Calculated properties

Compound  Functional  Remark  Result
P-4m2 Si3Ge(112) [diamond structure (110)] on P4mm BaTiO3(110), fit 2  r2SCAN+rVV10  -  work of separation per unit area 1.74 J m-2; closest atomic contact across the interface 1.70 angstrom; interface dipole (ID) 1.60 eV
Na2PtO2(001) on a CuInS2(110) substrate  r2SCAN+rVV10  -  work of separation per unit area 0.532 J m-2; closest atomic contact across the interface 2.16 angstrom; interface dipole (ID) -1.58 eV
RuSe2(100) on a MgO(100) substrate  r2SCAN+rVV10  -  work of separation per unit area 0.453 J m-2; closest atomic contact across the interface 2.92 angstrom; interface dipole (ID) 0.358 eV
Te(10-10) on a PtGeSe(010) substrate  r2SCAN+rVV10  -  work of separation per unit area 0.440 J m-2; closest atomic contact across the interface 2.75 angstrom; interface dipole (ID) -0.802 eV
SrSiO3(10-1) on a Bi2Te2Se(0001) substrate  r2SCAN+rVV10  -  work of separation per unit area 0.276 J m-2; closest atomic contact across the interface 2.97 angstrom; interface dipole (ID) 0.122 eV
Na(100) on a HfTe3(001) substrate  r2SCAN+rVV10  -  work of separation per unit area 0.964 J m-2; closest atomic contact across the interface 3.10 angstrom; work function difference (Na minus HfTe3) -2.19 eV
ZrSiO4(100) on an InAs(110) substrate  r2SCAN+rVV10  -  work of separation per unit area 0.882 J m-2; closest atomic contact across the interface 2.19 angstrom; interface dipole (ID) 0.145 eV
double-layer Ta2CS2  r2SCAN+rVV10  this method failed a lab check: work of separation  separation energy per unit area 0.389 J m-2
HfN(100) on a PdSb2(100) substrate  r2SCAN+rVV10  -  work of separation per unit area 1.66 J m-2; closest atomic contact across the interface 2.90 angstrom; work function difference (HfN minus PdSb2) -2.44 eV
Cu2HgGeS4(001) on a Si(110) substrate, lattice match 2  r2SCAN+rVV10  -  work of separation per unit area 1.22 J m-2; closest atomic contact across the interface 2.15 angstrom; interface dipole (ID) -0.324 eV
GaPO4(0001) on a Ta2O5(100) substrate, lattice match 2  r2SCAN+rVV10  -  work of separation per unit area 1.41 J m-2; closest atomic contact across the interface 1.80 angstrom; interface dipole (ID) 0.812 eV
In(110) on a LaZn(100) substrate  r2SCAN+rVV10  -  work of separation per unit area 1.96 J m-2; closest atomic contact across the interface 2.84 angstrom; work function difference (In minus LaZn) 0.0539 eV
Bi2Se3(0001) on a BaMg2As2(0001) substrate  r2SCAN+rVV10  -  work of separation per unit area 0.447 J m-2; closest atomic contact across the interface 2.71 angstrom; interface dipole (ID) 0.365 eV
Rb2O(110) on a SrTiO3(110) substrate  r2SCAN+rVV10  -  work of separation per unit area 0.623 J m-2; closest atomic contact across the interface 2.29 angstrom; interface dipole (ID) -1.66 eV
SiS2(110) on a Si(100) substrate  r2SCAN+rVV10  -  work of separation per unit area 0.237 J m-2; closest atomic contact across the interface 2.60 angstrom; interface dipole (ID) -0.729 eV
Fd-3m LuIr2(111) on P63/mmc Hf(0001)  r2SCAN+rVV10  -  work of separation per unit area 5.90 J m-2; closest atomic contact across the interface 2.68 angstrom; work function difference (LuIr2 minus Hf) 0.880 eV
ZnGa2Te4(001) on an AgGaSe2(101) substrate  r2SCAN+rVV10  -  work of separation per unit area 0.728 J m-2; closest atomic contact across the interface 2.49 angstrom; interface dipole (ID) 0.0848 eV
Pd(111) bonded to BeAl2O4(100)  r2SCAN+rVV10  this method failed a lab check: a work of adhesion's change between two substrates  interface separation energy 1.60 J m-2; metal–substrate work of adhesion W_a (not exceeding 2σ_metal) 1.60 J m-2; Young–Dupré contact angle 98.7 deg
Sn(101) on a NiSi2(111) substrate, lattice match 2  r2SCAN+rVV10  -  work of separation per unit area 1.37 J m-2; closest atomic contact across the interface 2.65 angstrom; work function difference (Sn minus NiSi2) -0.171 eV
Mg2Sn(111) on an InP(110) substrate  r2SCAN+rVV10  -  work of separation per unit area 0.816 J m-2; closest atomic contact across the interface 2.47 angstrom; interface dipole (ID) -1.28 eV
LaSF(001) on a BaSrTi2O6(110) [perovskite (100)] substrate  r2SCAN+rVV10  -  work of separation per unit area 0.960 J m-2; closest atomic contact across the interface 2.57 angstrom; interface dipole (ID) -0.304 eV
P213 ZrOS(110) on Pnma LaInO3(100)  r2SCAN+rVV10  -  work of separation per unit area 1.95 J m-2; closest atomic contact across the interface 2.02 angstrom; interface dipole (ID) 1.29 eV
Cm InGa3N4(010) [wurtzite (11-20)] on I-42d ZnSiAs2(100)  r2SCAN+rVV10  -  work of separation per unit area 1.15 J m-2; closest atomic contact across the interface 1.79 angstrom; interface dipole (ID) -0.701 eV
Cu2HgSiS4(010) on a SnS2(0001) substrate  r2SCAN+rVV10  -  work of separation per unit area 0.264 J m-2; closest atomic contact across the interface 2.34 angstrom; interface dipole (ID) -0.0288 eV
trigonal La2O3(01-11) on a NaErS2(0001) substrate, lattice match 2  r2SCAN+rVV10  -  work of separation per unit area 0.565 J m-2; closest atomic contact across the interface 2.21 angstrom; interface dipole (ID) 0.487 eV
Rb2PbCl6(110) on an InGaAs2(100) [zincblende (110)] substrate  r2SCAN+rVV10  -  work of separation per unit area 0.793 J m-2; closest atomic contact across the interface 2.24 angstrom; interface dipole (ID) 1.00 eV
P42/nmc ZrO2(101) on I41/a ZrGeO4(112), fit 2  r2SCAN+rVV10  -  work of separation per unit area 2.86 J m-2; closest atomic contact across the interface 1.80 angstrom; interface dipole (ID) -0.245 eV
Zr(10-10) on a BaHBr(001) substrate  r2SCAN+rVV10  this method failed a lab check: work of separation  work of separation per unit area 0.740 J m-2
BaNiF6(11-20) on a CuGaS2(101) substrate  r2SCAN+rVV10  -  work of separation per unit area 0.782 J m-2; closest atomic contact across the interface 1.79 angstrom; interface dipole (ID) 1.57 eV
Pm-3m YAg(100) on I41/a ZrGeO4(001)  r2SCAN+rVV10  this method failed a lab check: work of separation  work of separation per unit area 2.56 J m-2
GdAlO3(100) on a K2Se(110) substrate, lattice match 3  r2SCAN+rVV10  -  work of separation per unit area 0.982 J m-2; closest atomic contact across the interface 2.50 angstrom; interface dipole (ID) 1.83 eV
I-42m Cu2HgGeS4(110) on R-3m GeSb2Te4(0001)  r2SCAN+rVV10  -  work of separation per unit area 0.344 J m-2; closest atomic contact across the interface 2.52 angstrom; interface dipole (ID) 0.760 eV